According to DD-RSH-CAM, the Pd_i defect in ordered Ga0.875Al0.125As (F-43m) (an ordered alloy) (remark: this charge state isn't settled) has a dNN(Pd–As) at q = +2 of 2.46 Å and a dNN(Pd–Ga) at q = 0 of 2.44 Å.